{"compound": "Fe5PtPdNi", "space_group": "Amm2", "system": "ε_biax = +1% in the (001) plane, all other strains zero", "method": "r2SCAN", "DOS within ~0.2 eV of E_F [states/eV per atom]": 0.676, "spin polarisation near the Fermi level [%]": -60.90, "maximum spin magnetic moment on a single atom [Bohr magnetons]": 3.023}
{"compound": "SrCu2Si2", "space_group": "I4/mmm", "system": "16 GPa", "method": "AM05", "DOS within ~0.2 eV of E_F [states/eV per atom]": 0.301}